[GGA-PBEsol] Pt3Co2 (R-3m), with the lattice vectors of Ir2Pt3: net moment = 0.86 μB per atom
[HSE] MgAg2MnO4 (P2/m): net moment = 0.38 μB per atom
[rVV10] AuCu3-type Al3Pu, (001)-plane biaxial strain: +4.5%, cell clamped out of plane: net moment = 0.00 μB per atom
[vdW-DF-cx] ZnRu (Pm-3m) (remark: doubtful): net moment = 0.29 μB per atom